DFT results

crystal & symmetry & system & functional & remark & result \\
\hline
FrLiPo(100) slab & P4/nmm & 10.3 Å film & HSE06 & - & calculated E$_{g}$ (direct) 1.912 eV \\
Mg2Cd2S3Se & P4/mmm & - & PET-OMat-S (machine-learned potential) & - & bulk modulus 68 GPa \\
Pt$_{4}$ZnAl$_{3}$(100) slab & I4/mmm & 6.0 Å film & HSE06 & doubtful: it includes the strain energy of another functional's geometry & γ$_{surf}$ 1.62 J/m2 \\
D022 VAl$_{3}$ & - & Ge-on-vanadium substitution (Ge$_\text{V}$), 1 in 9 & PET-OMat-S (machine-learned potential) & - & substitution energy 2.51 eV \\
Hf$_{2}$Si & - & thin film exposing the (100) face, about 10 Å thick, with Ti for the outermost Hf & PBEsol & - & E$_{vac}$ − E$_{F}$ 3.19 eV \\
Zr2NiCu & P21/m & (001) surface, 11.9 Å film & LDA & - & electronic density of states near the Fermi level (within about 0.2 eV) 1.047 states/eV per atom \\
CoPt$_{2}$O$_{6}$ & P$\bar{3}$1m & - & PET-OMat-S (machine-learned potential) & - & lowest zone-center optical phonon frequency (negative if imaginary) 160.9 cm^-1 \\
Ba$_{2}$MgAs$_{2}$(100) slab & Cmc2$_{1}$ & 9.1 Å film & SCAN+rVV10 & - & electron affinity 2.60 eV \\
Ba$_{2}$MgAu(110) slab & P4/mmm & 11.4 Å film & PET-OMat-S (machine-learned potential) & - & γ$_{surf}$ 0.30 J/m2 \\
TaNb2N3 & P-3m1 & Bi substituting for Nb (site 1 of 2), 1 in 16 & r2SCAN+SOC & - & electronic density of states near the Fermi level (within about 0.4 eV) 0.219 states/eV per atom \\
Sr2As3P3 & Cm & - & OFR2 & doubtful: it includes the strain energy of another functional's geometry & excess enthalpy over a mechanical mixture of C2/m SrP$_{3}$ and C2/m SrAs$_{3}$ 29.83 meV/atom \\
trigonal LaScCu2Ni2 & P-3m1, No. 164 & - & TPSS & - & electronic density of states near the Fermi level (within about 0.4 eV) 0.646 states/eV per atom \\
BaInCrF6 & P3m1 & neutral In interstitial, 54-atom cell & PBEsol & - & calculated widest DOS gap near the Fermi level E$_{F}$ 0.917 eV; calculated gap between the highest occupied and lowest unoccupied levels 0.917 eV \\
SrAlSiH(11$\bar{2}$0) slab & P3m1 & 12.6 Å film & HSEsol & doubtful: it includes the strain energy of another functional's geometry & γ$_{surf}$ 1.06 J/m2 \\
Ti2CoGa & P4/mmm & (110) surface, 5.9 Å film & AM05 & doubtful: it includes the strain energy of another functional's geometry & γ$_{surf}$ 1.93 J/m2 \\
Zr3TaCr8 & Cm & Mo substituting for Zr (next to 12 Cr, 3 Ta and 1 Zr), 1 in 9 & r2SCAN+rVV10 & - & substitution energy 0.44 eV \\
NiPd3Au3In2 & Cm & - & PBEsol & - & longitudinal acoustic velocity (polycrystalline average) 3.908 km/s; transverse acoustic velocity v$_{T}$ in polycrystalline form 1.577 km/s; Debye temperature Θ$_{D}$ from the average sound velocity 211.1 K \\
ScBi$_{2}$S$_{4}$Br & C2/m & neutral S antisite on the Br site (S$_\text{Br}$), 48-atom cell & DD-r2SCANH & doubtful: differences from other cells or methods may come from unequal k-meshes, smearings or other settings & largest local magnetic moment (spin contribution) 0.868 Bohr magnetons \\
Ta2Mo3CrC6 & P3m1 & neutral Mo vacancy (site 2 of 3), 48-atom cell & PBEsol & - & electronic density of states near the Fermi level (within about 0.4 eV) 0.465 states/eV per atom \\
Sc4GaC2Sb & P-6m2 & neutral Sb vacancy, 32-atom cell, from the pure elements & PET-OMAD-S (machine-learned potential) & - & formation energy E$_{f}$ 1.67 eV \\
Au$_{2}$SnBi$_{2}$(010) slab & P2$_{1}$/m & 4.3 Å film & r2SCAN & - & electronic density of states near the Fermi level (within about 0.2 eV) 0.254 states/eV per atom \\
Mg$_{4}$IrPtAl$_{2}$(11$\bar{2}$0) slab & P$\bar{6}$m2 & 6.5 Å film & r2SCAN & doubtful & electronic density of states near the Fermi level (within about 0.2 eV) 0.497 states/eV per atom \\
ScPtAg & P4/nmm & neutral Sc antisite on the Ag site (Sc$_\text{Ag}$), 24-atom cell & r2SCAN & - & electronic density of states near the Fermi level (within about 0.4 eV) 0.524 states/eV per atom \\
Hf$_{3}$Ti$_{4}$N$_{7}$ & I4mm & C-on-N substitution (C$_\text{N}$) (site 1 of 7), 14.3% C & PBEsol & - & electronic density of states near the Fermi level (within about 0.4 eV) 0.344 states/eV per atom \\